Task: estimate the HSE06 result for a Ge vacancy near the interface of SiO2 on Si0.75Ge0.25(001) strained to Si (2.1 Å into the Si0.75Ge0.25 from interface 1, at a site bonded to 1 Ge + 3 Si) (remark: one site in one model).
Answer: net spin moment of the cell at charge -2 0.00 μ_B and smallest Si-Si interatomic distance across the vacant site (charge state -2) 2.51 Å

Task: estimate the HSE06 result for free-standing 2H-WS2 monolayer with N replacing one S atom and a neighbouring S atom missing from the same plane (remark: such sites, shapes and spins missed their lab check).
Answer: spin magnetic moment per supercell, charge state -1 0.0 μ_B, shortest N–W bond length, charge state -1 1.97 Å and Bader charge of N for the defect in charge state -1 -1.31 e